Calculated properties

InAlTe2 (space group C2/m) by HSE06 → ΔEf -0.4 eV/atom
Ti6HfSiC4 (space group P-6m2) by r2SCAN+rVV10+SOC → ΔEf -0.9 eV/atom
MnAlGe (space group I4mm) by RPA@PBEsol (remark: doubtful: it includes the strain energy of another functional's geometry) → ΔEf -0.2 eV/atom
GaAlInBP4 (space group Pm) by PBEsol → ΔEf -0.2 eV/atom
calcium-intercalated graphite (CaC6) by PET-OMat-S (machine-learned potential) → ΔEf -0.1 eV/atom
Rb2SrCdCl6 (space group Fm-3m) by PBEsol → ΔEf -1.9 eV/atom
hexagonal ZrO by HSE06 (remark: doubtful: it includes the strain energy of another functional's geometry) → ΔEf -2.8 eV/atom
Ti2InN (space group P63/mmc) by AM05 → ΔEf -1.3 eV/atom